First-principles data

TaAu<sub>6</sub>Ni (space group P4/mmm) was studied in PBEsol+DMFT, where its largest persistent d-electron local moment in the paramagnet equals 0.589 μ_B, its maximum short-time (τ = 0) d-shell moment equals 1.002 μ_B and its quasiparticle mass enhancement equals 1.349.